{"compound": "alpha-Al2O3", "space_group": "R-3c", "system": "La_Al–Ge_Al center, charge 0, spin 1/2, about C1 symmetry, nucleus: La with 9 O at 2.14 to 2.88 Å, part of the defect, 3.31 Å from the atom with the most spin", "method": "PBEsol on HSE06 geometries", "remark": "this charge is never the stable one", "∫(ρ↑ − ρ↓) dV over the atom's Voronoi cell [electrons]": 0.003}
{"compound": "monoclinic HfO2", "space_group": "P2_1/c", "system": "point defect Ag_i, charge +2, spin 1/2, about Ci symmetry, nucleus: Hf with 7 O at 2.03 to 2.25 Å and 1 Ag at 2.59 Å, 2.59 Å from the atom with the most spin, mean of 2 alike", "method": "DD-PBE0 on HSE06 geometries", "∫(ρ↑ − ρ↓) dV over the atom's Voronoi cell [electrons]": -0.008}
{"compound": "4H-SiC", "space_group": "P63mc", "system": "C on Si's site next to S on C's site, 4H polytype, charge +1, spin 1/2, on the hexagonal site of C and the quasi-cubic site of Si, about Cs symmetry, nucleus: Si with 4 C at 1.87 to 1.95 Å, 3.06 Å from the atom with the most spin, mean of 2 alike", "method": "PBEsol on HSE06 geometries", "∫(ρ↑ − ρ↓) dV over the atom's Voronoi cell [electrons]": 0.017}
{"compound": "diamond-cubic Ge", "space_group": "Fd-3m", "system": "Si_Ge–N_Ge center, at the measured lattice, charge 0, spin 1/2, about Cs symmetry, nucleus: Si with 1 N at 1.80 Å and 3 Ge at 2.42 to 2.50 Å, part of the defect, 3.8 Å from the atom with the most spin", "method": "r2SCAN on HSE06 geometries", "∫(ρ↑ − ρ↓) dV over the atom's Voronoi cell [electrons]": 0.012}
{"compound": "baddeleyite (ZrO2)", "system": "H_i–Sc_Zr center, charge -1, spin 1/2, about C1 symmetry, nucleus: Zr with 7 O at 2.13 to 2.26 Å, with the most spin", "method": "PBEsol on HSE06 geometries", "remark": "this charge is never the stable one", "∫(ρ↑ − ρ↓) dV over the atom's Voronoi cell [electrons]": 0.248}
{"compound": "zinc-blende GaAs", "space_group": "F-43m", "system": "Ga on As's site next to a vacancy of As, charge 0, spin 1/2, about C1 symmetry, nucleus: Ga with 3 As at 2.50 to 2.63 Å and 1 Ga at 2.80 Å, 5.2 Å from the atom with the most spin", "method": "DD-PBE0 on HSE06 geometries", "∫(ρ↑ − ρ↓) dV over the atom's Voronoi cell [electrons]": -0.003}
{"compound": "hexagonal La2O3", "space_group": "P-3m1", "system": "Cr on La's site, charge +1, spin 1, about C3v symmetry, nucleus: La with 7 O at 2.33 to 2.69 Å, 3.38 Å from the atom with the most spin, mean of 3 alike", "method": "DD-PBE0 on HSE06 geometries", "∫(ρ↑ − ρ↓) dV over the atom's Voronoi cell [electrons]": 0.003}
{"compound": "zinc-blende GaP", "space_group": "F-43m", "system": "point defect Ga_P, charge -1, spin 1/2, about Cs symmetry, nucleus: Ga with 4 P at 2.36 Å, 6.01 Å from the atom with the most spin, mean of 2 alike", "method": "PBEsol on HSE06 geometries", "∫(ρ↑ − ρ↓) dV over the atom's Voronoi cell [electrons]": 0.018}
{"compound": "ordered Hf0.5Zr0.5O2", "space_group": "Pc", "system": "Si_Hf–Si_Hf center, polar orthorhombic phase, Hf and Zr in alternate (001) planes, charge -1, spin 1/2, about C1 symmetry, nucleus: Si with 5 O at 1.71 to 1.83 Å, part of the defect, 6.45 Å from the atom with the most spin", "method": "r2SCAN on HSE06 geometries", "remark": "this charge is never the stable one", "∫(ρ↑ − ρ↓) dV over the atom's Voronoi cell [electrons]": 0.000}
{"compound": "cassiterite (SnO2)", "system": "point defect Zn_Sn, charge +1, spin 3/2, about Cs symmetry, nucleus: Sn with 6 O at 2.00 to 2.16 Å, 2.16 Å from the atom with the most spin, mean of 2 alike", "method": "PBEsol on HSE06 geometries", "remark": "a lower, rearranged state exists; not a gapped ground state in this method", "∫(ρ↑ − ρ↓) dV over the atom's Voronoi cell [electrons]": -0.007}
{"compound": "β-Si3N4", "system": "point defect Ir_i, charge -2, spin 1/2, about C3h symmetry, nucleus: Si with 4 N at 1.73 to 1.75 Å, 3.09 Å from the atom with the most spin, mean of 6 alike", "method": "PBEsol on HSE06 geometries", "remark": "this charge is never the stable one", "∫(ρ↑ − ρ↓) dV over the atom's Voronoi cell [electrons]": 0.002}
{"compound": "wurtzite AlN", "space_group": "P63mc", "system": "Hf on Al's site next to Zr on Al's site, charge -1, spin 1/2, about Cs symmetry, nucleus: Hf with 5 N at 2.08 to 2.86 Å, part of the defect, 2.78 Å from the atom with the most spin", "method": "HSE06", "∫(ρ↑ − ρ↓) dV over the atom's Voronoi cell [electrons]": 0.196, "atomic s spin population ρs (PAW sphere) [electrons]": 0.001, "p-orbital spin population in the atom's PAW sphere [electrons]": 0.011, "d-orbital spin population in the atom's PAW sphere [electrons]": 0.083}